According to r2SCAN, MgNbNi2 (space group No. 225) has a Nb 4d PDOS at EF (states/eV/Nb atom) of 1.53 and a Ni 3d PDOS at EF (states/eV/Ni atom) of 0.89.
At the r2SCAN level, Ru2ScTi (space group No. 123) shows a Sc 3d PDOS at EF (states/eV/Sc atom) of 0.30, a Ti 3d PDOS at EF (states/eV/Ti atom) of 0.39 and a Ru 4d PDOS at EF (states/eV/Ru atom) of 0.27.
At the r2SCAN level, Al9CaNi (space group No. 194) shows a Ca 3d PDOS at EF (states/eV/Ca atom) of 0.26, a Ni 3d PDOS at EF (states/eV/Ni atom) of 0.23 and an Al 3p PDOS at EF (states/eV/Al atom) of 0.19.
According to r2SCAN, Ir2RhY3Zn3 (space group No. 189) has an Y 4d PDOS at EF (states/eV/Y atom) of 0.50, a Rh 4d PDOS at EF (states/eV/Rh atom) of 0.25, an Ir 5d PDOS at EF (states/eV/Ir atom) of 0.33 and a Zn 3d PDOS at EF (states/eV/Zn atom) of 0.009.
At the r2SCAN level, LaCuC (space group C2/m) shows a La 5d PDOS at EF (states/eV/La atom) of 0.91, a La 4f PDOS at EF (states/eV/La atom) of 0.10, a Cu 3d PDOS at EF (states/eV/Cu atom) of 0.077 and a C 2p PDOS at EF (states/eV/C atom) of 0.21.
According to r2SCAN+rVV10, AgNa2Se4U (space group No. 10) has an Ag 4d PDOS at EF (states/eV/Ag atom) of 0.38, a U 6d PDOS at EF (states/eV/U atom) of 0.078, a U 5f PDOS at EF (states/eV/U atom) of 1.40 and a Se 4p PDOS at EF (states/eV/Se atom) of 0.41.
At the r2SCAN level, InRu2Zr3 (space group No. 123) shows a Zr 4d PDOS at EF (states/eV/Zr atom) of 0.52, a Ru 4d PDOS at EF (states/eV/Ru atom) of 0.24, an In 5s PDOS at EF (states/eV/In atom) of 0.017 and an In 5p PDOS at EF (states/eV/In atom) of 0.21.
At the r2SCAN level, B4GdRe (space group No. 55) shows a Gd 5d PDOS at EF (states/eV/Gd atom) of 0.23, a Gd 4f PDOS at EF (states/eV/Gd atom) of 0.066, a Re 5d PDOS at EF (states/eV/Re atom) of 0.83 and a B 2p PDOS at EF (states/eV/B atom) of 0.078.
At the r2SCAN level, MnFe2SnN (space group P4/mmm) shows a Mn 3d PDOS at EF (states/eV/Mn atom) of 0.44, a Fe 3d PDOS at EF (states/eV/Fe atom) of 0.62, a Sn 5s PDOS at EF (states/eV/Sn atom) of 0.010, a Sn 5p PDOS at EF (states/eV/Sn atom) of 0.19 and a N 2p PDOS at EF (states/eV/N atom) of 0.064.
According to r2SCAN, Au8MnZn2 (space group No. 12) has a Mn 3d PDOS at EF (states/eV/Mn atom) of 0.21, an Au 5d PDOS at EF (states/eV/Au atom) of 0.058 and a Zn 3d PDOS at EF (states/eV/Zn atom) of 0.005.
At the r2SCAN level, Rh5AuZn6 (space group Immm) shows a Rh 4d PDOS at EF (states/eV/Rh atom) of 0.63, an Au 5d PDOS at EF (states/eV/Au atom) of 0.097 and a Zn 3d PDOS at EF (states/eV/Zn atom) of 0.015.
At the r2SCAN level, Ba2Rh3O9 (space group I23) shows a Ba 5d PDOS at EF (states/eV/Ba atom) of 0.051, a Rh 4d PDOS at EF (states/eV/Rh atom) of 0.90 and an O 2p PDOS at EF (states/eV/O atom) of 0.29.
According to r2SCAN, Ni6RhZn (space group No. 123) has a Ni 3d PDOS at EF (states/eV/Ni atom) of 0.72, a Rh 4d PDOS at EF (states/eV/Rh atom) of 0.81 and a Zn 3d PDOS at EF (states/eV/Zn atom) of 0.009.
At the r2SCAN level, AuCa2NRh (space group No. 123) shows a Ca 3d PDOS at EF (states/eV/Ca atom) of 0.26, a Rh 4d PDOS at EF (states/eV/Rh atom) of 0.46, an Au 5d PDOS at EF (states/eV/Au atom) of 0.031 and a N 2p PDOS at EF (states/eV/N atom) of 0.27.
At the r2SCAN level, Y2Rh3ZnGa4 (space group P-4m2) shows an Y 4d PDOS at EF (states/eV/Y atom) of 0.67, a Rh 4d PDOS at EF (states/eV/Rh atom) of 0.59, a Zn 3d PDOS at EF (states/eV/Zn atom) of 0.024, a Ga 4s PDOS at EF (states/eV/Ga atom) of 0.047 and a Ga 4p PDOS at EF (states/eV/Ga atom) of 0.47.
According to r2SCAN, Pd4Au4In (space group I4/mmm) has a Pd 4d PDOS at EF (states/eV/Pd atom) of 0.33, an Au 5d PDOS at EF (states/eV/Au atom) of 0.11, an In 5s PDOS at EF (states/eV/In atom) of 0.17 and an In 5p PDOS at EF (states/eV/In atom) of 0.29.
At the r2SCAN level, AgCuZn3 (space group No. 62) shows a Cu 3d PDOS at EF (states/eV/Cu atom) of 0.056, an Ag 4d PDOS at EF (states/eV/Ag atom) of 0.032 and a Zn 3d PDOS at EF (states/eV/Zn atom) of 0.005.
According to r2SCAN, Ba4Pd3Ga (space group Pmm2) has a Ba 5d PDOS at EF (states/eV/Ba atom) of 0.54, a Pd 4d PDOS at EF (states/eV/Pd atom) of 0.13, a Ga 4s PDOS at EF (states/eV/Ga atom) of 0.021 and a Ga 4p PDOS at EF (states/eV/Ga atom) of 1.16.
According to r2SCAN, IrMnPt14 (space group No. 38) has a Mn 3d PDOS at EF (states/eV/Mn atom) of 0.33, an Ir 5d PDOS at EF (states/eV/Ir atom) of 2.06 and a Pt 5d PDOS at EF (states/eV/Pt atom) of 1.47.
At the r2SCAN level, Y2Ni4IrAs3 (space group P-4m2) shows an Y 4d PDOS at EF (states/eV/Y atom) of 0.60, a Ni 3d PDOS at EF (states/eV/Ni atom) of 0.86, an Ir 5d PDOS at EF (states/eV/Ir atom) of 1.35, an As 4s PDOS at EF (states/eV/As atom) of 0.033 and an As 4p PDOS at EF (states/eV/As atom) of 0.39.
According to r2SCAN, GaIr4La2Sn3 (space group No. 115) has a La 5d PDOS at EF (states/eV/La atom) of 0.83, a La 4f PDOS at EF (states/eV/La atom) of 0.11, an Ir 5d PDOS at EF (states/eV/Ir atom) of 0.52, a Ga 4s PDOS at EF (states/eV/Ga atom) of 0.045, a Ga 4p PDOS at EF (states/eV/Ga atom) of 0.63 and a Sn 5s PDOS at EF (states/eV/Sn atom) of 0.044.
According to r2SCAN, EuCu2Si2 (space group I4/mmm) has a Eu 5d PDOS at EF (states/eV/Eu atom) of 0.44, a Eu 4f PDOS at EF (states/eV/Eu atom) of 1.41, a Cu 3d PDOS at EF (states/eV/Cu atom) of 0.11 and a Si 3p PDOS at EF (states/eV/Si atom) of 0.31.
According to r2SCAN+U, Cs2CuO4Pd (space group No. 38) has a Cu 3d PDOS at EF (states/eV/Cu atom) of 0.12, a Pd 4d PDOS at EF (states/eV/Pd atom) of 2.00 and an O 2p PDOS at EF (states/eV/O atom) of 0.76.
At the r2SCAN level, CoNi14Pd (space group No. 38) shows a Co 3d PDOS at EF (states/eV/Co atom) of 1.19, a Ni 3d PDOS at EF (states/eV/Ni atom) of 1.11 and a Pd 4d PDOS at EF (states/eV/Pd atom) of 0.37.